Calculated properties

V_O–N complex near the a-Al2O3/bixbyite In2O3(001) interface, 4.7 Å inside the bixbyite In2O3 layer, measured from interface 1 by hybrid DFT (HSE06) (remark: one site in one model; a metastable level; this method missed its lab check) → transition level above valence band of bixbyite In2O3 (+3/+2) 1.36 eV
dissociation of adsorbed C2H6 into adsorbed C2H5 and H on W(110) by r2SCAN+rVV10//rev-vdW-DF2 (remark: the same calculation in rev-vdW-DF2 missed its lab check) → activation barrier from the adsorbed reactant 0.60 eV, energy of the transition state relative to the gas-phase reactant 0.29 eV
amorphous oxide with a metal composition of In:Ga:Zn = 3:2:1, O atom (bonded to 1 In and 2 Ga at 1.87 to 2.16 Å), quenched sample no. 3, free of defects by DFT (r2SCAN) (remark: such values missed their lab check; a learned potential made the glass) → quadrupole coupling C_Q of ¹⁷O 5.36 MHz, field-gradient asymmetry η 0.44
individual Ni adatom at the Al(111) B-step with triangular microfacets by transition-state theory on PBEsol with r2SCAN+rVV10's prefactor (remark: the same calculation in r2SCAN+rVV10 missed its lab check on barriers; the adatom is metastable, as it's lower once it enters or rearranges the surface) → rate per path of descending the step by a hop (25 °C) 160000 s⁻¹, rate per path of descending the step by a hop (100 °C) 4.8e+06 s⁻¹, rate per path of descending the step by a hop (250 °C) 2.3e+08 s⁻¹, rate per path of descending the step by a hop (400 °C) 1.9e+09 s⁻¹
MoSi2 (I4/mmm), vacancy-mediated migration of scandium, Mo-site species + V_Mo pair, chemical-potential range cut off by elemental precipitation or spontaneous vacancies, stability against other compounds not imposed by DFT (r2SCAN) (remark: this method missed its lab check; may not be converged with the cell's size; an upper bound; diffusion in real samples may be far faster) → activation energy of diffusion with equilibrium vacancies (Mo-rich) 10.09 eV, activation energy of diffusion with equilibrium vacancies (Si-rich) 8.68 eV
the aqueous cleavage of the Ga-N bond of GaF2(H2O)-NHGa(OH)2(H2O) (a cluster model of GaN) by OH⁻, 3 further explicit waters, etchant at 1 mol/L, hydrolysis by ωB97M-V/C-PCM//B3LYP-D4 (remark: this method missed its lab check; includes the metal's uptake of water; the metal may hold too few waters; forms with a further bridge, which can be much lower, were left out) → Gibbs energy of the reactant complex relative to the separated reactants (25 °C) -74.7 kJ/mol, Gibbs energy of the transition state relative to the separated reactants (Ga-N breaks, 25 °C) -30.2 kJ/mol, Gibbs energy of the product complex relative to the separated reactants (25 °C) -82.6 kJ/mol
the reaction H2O* → OH* + H* on Rh(211) precovered with 7.5 O per nm², 1.07 nm² cell by r2SCAN+rVV10//rev-vdW-DF2 (remark: the same calculation in rev-vdW-DF2 missed its lab check on clean surfaces' barriers; the slab's lower magnetic state isn't used) → activation barrier from the adsorbed reactant 1.16 eV, reverse activation barrier from the separately adsorbed products 1.12 eV, energy of the transition state relative to the gas-phase reactant 0.48 eV, energy of the transition state less that on the clean surface, both relative to the gas 0.62 eV
interstitial H near the interface of SiO2 on relaxed Si0.25Ge0.75(001), Si0.25Ge0.75 side of interface 1 at 8.6 Å, 1 Ge + 1 Si bonded (q = +1) and 1 Si bonded (q = -1) by HISS (remark: one site in one model; shallow levels aren't counted) → stable charge with the Fermi level at the VBM of Si0.25Ge0.75 1 e, stable charge with the Fermi level at the CBM of Si0.25Ge0.75 -1 e
otherwise H-passivated Si(110) surface, reaction Ge2H6(g) → Ge2H5* + H* (dissociative adsorption) at two top atoms that face each other across a trough (bare Si and bare Si), 1.25 nm² surface cell by r2SCAN+rVV10 → length of the new Ge-Si bond in the product 2.39 Å, length of the new H-Si bond in the product 1.49 Å
Ni(PF3)3(a) → Ni(PF3)2(a) + PF3(a) at the Al-terminated Ni2Al3(10-11) surface by harmonic transition-state theory on rev-vdW-DF2 (remark: this method missed its lab check on barriers; no saddle was found on the path) → log10 of the forward rate constant in s⁻¹ (200 °C) 12.8, log10 of the forward rate constant in s⁻¹ (300 °C) 12.9, log10 of the forward rate constant in s⁻¹ (400 °C) 13.0
isolated neutral Ta–Hg atom pair, for the lowest-energy unrestricted determinant found by scalar-relativistic MP2 (remark: unlike r2SCAN's) → net number of unpaired spins (2.4 Å apart) 3, net number of unpaired spins (2.6 Å apart) 3
amorphous In-Ga-Zn oxide (In:Ga:Zn = 10:1:1), O atom (bonded to 2 In and 1 Ga at 1.86 to 2.12 Å), defect-free, quenched sample 7 by HSE06 on r2SCAN geometries (remark: such values missed their lab check; a learned potential made the glass) → quadrupole coupling C_Q of ¹⁷O 6.32 MHz
diffusion of the pair of substitutional Al and a vacancy on Ti sites along the Σ11 (113)[1-10] symmetric tilt grain boundary in rock-salt TiN by RPBE (remark: not checked against measurements; not relaxed in its magnetic state) → segregation energy from the same defect in bulk TiN (negative if bound) -0.80 eV
MgZnO2 (Pmc21), N on O's site, an ordered alloy, on the 2a site with 2 Mg + 2 Zn neighbours at a mean 1.98 Å by DD-RSH-CAM (remark: an unsure finite-size correction; a charge may not be stable; the host's gap may be too wide; this method missed its lab check) → transition level above valence band (+5/+4) 0.97 eV, transition level below conduction band (+5/+4) 4.76 eV
cubic In2O3, substitutional phosphorus impurity at the oxygen site, charge state +3, off-site P (interstitial–vacancy-like), free-carrier scattering neglected, defect concentration 1×10²⁰ cm⁻³ by r2SCAN + T-matrix and Boltzmann transport (remark: this method missed its lab check on dopants that give free carriers) → mean phonon-defect scattering rate from the mass change alone (0.5 THz) 0.00026 ns⁻¹, mean phonon-defect scattering rate from the mass change alone (1 THz) 0.0041 ns⁻¹, mean phonon-defect scattering rate from the mass change alone (1.5 THz) 0.020 ns⁻¹, mean phonon-defect scattering rate from the mass change alone (2 THz) 0.065 ns⁻¹, mean phonon-defect scattering rate from the mass change alone (3 THz) 0.24 ns⁻¹, mean phonon-defect scattering rate from the mass change alone (4 THz) 0.32 ns⁻¹
ferroelectric orthorhombic HfO2, substitutional titanium impurity at the hafnium site adjacent to a substitutional zirconium impurity at the hafnium site, charge -1, spin 1/2, about C1 symmetry, nucleus: Zr with 7 O at 2.04 to 2.30 Å, part of the defect, 3.73 Å from the atom with the most spin by r2SCAN on HSE06 geometries (remark: hardly checked against measurements for such a metal; the electron may be partly the host's own; the isotropic part lacks core polarization; in a test radical the isotropic part was over 25% off the all-electron value) → axial ⁹¹Zr hyperfine coupling b (A∥ = a + 2b) -0.28 MHz
polar o-HfO2 co-doped on the cation sublattice with Mg (6.25%) and Mo (6.25%), fully relaxed Hf28Mg2Mo2O64 supercell, one special quasi-random structure by DFT (PBEsol) → mean static permittivity (at fixed strain) 24.3, static permittivity along the long axis a (at fixed strain) 21.3, static permittivity along b (at fixed strain) 26.5, static permittivity along the polar axis c (at fixed strain) 25.0
P42/nmc tetragonal ZrO2 containing 6.25% cerium on the metal sites, in-plane cell vectors of the polar phase's (111) plane scaled by +1% biaxial strain, own orientation of lowest energy, one special quasi-random Zr30Ce2O64 cell by DFT (r2SCAN) (remark: the same calculation in r2SCAN+rVV10 missed its lab check) → energy relative to the polar Pca21 film 19.5 meV per formula unit
beta-Ga2O3 (C2/m), substitutional lithium impurity at the gallium site adjacent to a substitutional sulfur impurity at the oxygen site, charge -1, spin 1/2, on the Ga site with 4 O at a mean 1.84 Å and the O site with 3 Ga at a mean 1.91 Å, about Cs symmetry, nucleus: O with 4 Ga at 1.87 to 2.09 Å, 3.03 Å from the atom with the most spin, mean of 2 alike by hybrid DFT (HSE06) (remark: this charge is never the stable one) → isotropic ¹⁷O hyperfine coupling a -6.59 MHz, axial ¹⁷O hyperfine coupling b (A∥ = a + 2b) -3.90 MHz, quadrupole coupling eQVzz/h of ¹⁷O -2.57 MHz, field-gradient asymmetry η 0.13, net spin on the atom (in its Voronoi cell) 0.024 electrons, net s spin on the atom (in its PAW sphere) 0.001 electrons
α-cristobalite SiO2(101) with 4.9 single silanols per nm², reaction O-H* + O-Mg(C5H5)* → (O)2Mg* + CpH (later ligand exchange; following O-H* + MgCp2 → O-Mg(C5H5)* + CpH; the grafted Mg is bonded to one O and one OH of the surface), 1.63 nm² cell by HSE06-D3(BJ)//r2SCAN+rVV10 → computed gap of the thin slab with its surface states (before the step) 4.80 eV, highest occupied level of the slab (before the step, relative to vacuum) -6.37 eV, lowest unoccupied level of the slab (before the step, relative to vacuum) -1.57 eV
thermal ALD of Pt on Pt(111) from Pt(MeCp)(CH3)3, then N2H4, doses: 10 Pa for 2 s then 100 Pa for 10 s, with 5 s purges by a mean-field microkinetic model on optB88-vdW//rev-vdW-DF2 (worse than guessing on published processes) (remark: this model missed its lab check; the model has no sink for the precursor's carbon, so any that stays limits growth; no growth of Pt, with solid C favoured; that may be false, as this functional puts deposition too far uphill) → net Pt growth per cycle (100 °C) 0.021 atoms/nm², net Pt growth per cycle (200 °C) 0.00 atoms/nm², net Pt growth per cycle (300 °C) 0.066 atoms/nm²
indium zinc oxide (amorphous, 1 In per 5 Zn), Zn atom (with a share of the trapped electrons; neighbours O at 1.97, 1.98 and 2.09 Å; nearest metal Zn at 2.59 Å; 1.48 Å from the defect) at an O vacancy with one H 2.3 Å away (charge -1; as H on metal; the missing O was bonded to 1 In and 4 Zn; the metals nearest to the vacant site are Zn at 1.5 Å, Zn at 1.7 Å, Zn at 2.0 Å, Zn at 2.4 Å and In at 2.4 Å) by HSE06 on r2SCAN geometries (remark: such values missed their lab check; a learned potential made the glass; it may ionize in a larger cell; metals trap two of the electrons, and in HSE06 such forms are almost never as stable as charge +1) → quadrupole coupling C_Q of ⁶⁷Zn 15.0 MHz, field-gradient asymmetry η 0.23
vitreous GeO2, reaction Ge-O + HCl → Ge-Cl + H-O of one molecule with one Ge-O bond, for one representative 1.75 Å Ge–O bond, attacked Ge coordinated by 4 O, leaving O by 2 Ge, Ge–O–Ge angle 126° by r2SCAN+rVV10 (remark: a learned potential made the glass) → computed gap of the cell at Γ (before the molecule comes) 3.80 eV, computed gap of the cell at Γ (with the molecule beside it, before it reacts) 3.26 eV, computed gap of the cell at Γ (in the product) 3.57 eV
InAl3As4 (P-43m), P on In's site, an ordered alloy by hybrid DFT (HSE06) → distance from the P atom to its nearest neighbour, As (charge -1) 2.41 Å, displacement of the P atom from the lattice site (charge -1) 1.14 Å
reaction Ir(C2H4)2(acac)* → Ir(C2H4)2* + acac* on Ir(111) precovered with 5.6 CO per nm², 1.61 nm² cell, acac: acetylacetonate by RPBE//rev-vdW-DF2 (remark: DFT didn't follow the whole path; it binds differently on the clean surface) → energy of the transition state less that on the clean surface, both relative to the gas 2.25 eV
AlEt3 adsorbed on bare MgO(100), adsorbed without dissociation, 0.71/nm² by HSE06-D3//r2SCAN+rVV10 (remark: not checked against measurements; counts from the monomer, though the vapour can be largely dimers) → adsorption energy (negative if bound) -2.47 eV
clean Cu(111), Si atom (bonded to 3 O and C) of intact adsorbed SiPh(OMe)3, areal coverage of 0.67 per square nanometer by PBEsol ΔSCF on r2SCAN+rVV10 geometries (remark: not checked against measurements) → core-level Si 2p3/2 binding-energy shift (relative to Si bonded to 3 O and C in gaseous SiPh(OMe)3, after adding the adsorbate-free surface's work function) 0.08 eV
the second intermediate in the aqueous cleavage of the Si-C bond of SiF3-CF3 (a cluster model of a low-k film, as made or after a plasma) by HF2⁻, 3 further explicit waters, etchant at 1 mol/L, associative path; at this point: adduct by ωB97M-V/SMD//B3LYP-D4 → Si-C Wiberg bond order (bond to the leaving group) 0.60, intrinsic atomic orbital charge on the central Si 1.88 e, intrinsic atomic orbital charge on the leaving C 0.54 e
vitreous MgAl2O4, one He atom, at one cell's bottleneck, in a ring of 4 Al and 4 O atoms, centred 1.67 Å from the nearest atom of the undisturbed glass, closest contact He to Al 2.00 Å by r2SCAN on r2SCAN+rVV10 geometries (remark: not checked against measurements; a learned potential made the glass; bonds of the glass change) → barrier to permeation (highest point of the easiest path through the glass, relative to the free gas) 1.73 eV, barrier to diffusion (highest point of the easiest path through the glass, relative to the lowest site) 1.44 eV
gaseous GaMe(SiMe3), name: methyl(trimethylsilyl)gallium by binary-encounter-Bethe (BEB) theory on G0W0 levels//ωB97X-D3(BJ) (remark: not checked against measurements) → total electron-impact ionization cross section at 50 eV 20.2 Å², total electron-impact ionization cross section at 70 eV 20.8 Å², total electron-impact ionization cross section at 100 eV 19.8 Å², total electron-impact ionization cross section at 200 eV 15.3 Å², total electron-impact ionization cross section at 500 eV 8.99 Å², total electron-impact ionization cross section at 1000 eV 5.50 Å²
one-electron aqueous reduction converting [WO2Cl2(OH)(H2O)]⁻ into [WOCl2(OH)3]²⁻ by r2SCAN-D4/SMD//B3LYP-D4 with no outer waters and a literature proton hydration energy (remark: the same calculation in ωB97M-V/SMD missed its lab check; the method's mean absolute error on like measurements is 0.26 V) → standard reduction potential vs SHE -1.09 V
gallium zinc oxide (amorphous, 2 Ga per 1 Zn), O atom (bonded to 3 Ga; 2.62 Å from the defect) at an O vacancy holding one H (charge -1; as H on metal; the missing O was bonded to 2 Ga and 1 Zn; nearest metals Ga at 1.6 Å, Zn at 1.8 Å, Ga at 3.1 Å, Zn at 3.4 Å and Ga at 3.5 Å) by DFT (r2SCAN) (remark: not checked against measurements; a learned potential made the glass; metals trap two of the electrons; without the cell's charged background, about 0.2 eV higher per unit of positive charge; with the core hole its sign may differ) → initial-state O 1s binding-energy shift (relative to its element's mean in the defect-free film) -0.14 eV, initial-state O 1s binding-energy shift (relative to the same atom without the defect) -0.05 eV